DFT results

| formula | system | method | remark | nearest-neighbor distance from adsorbate Mo to surface Mo [Å] | nearest surface Mo distance from adsorbate Cl [Å] | nearest surface Mo distance from adsorbate O [Å] | maximum Mo-Cl bond length within the adsorbate [Å] | d_Mo–O of the adsorbed species [Å] |
|---|---|---|---|---|---|---|---|---|
| MoOCl3 on O/Mo(110) at an O precoverage of 5.3 atoms/nm² | slab area 1.12 × 10⁻¹⁴ cm² per cell | rev-vdW-DF2 | it may split as it lands | 2.53 | 2.56 | 2.06 | 2.44 | 2.10 |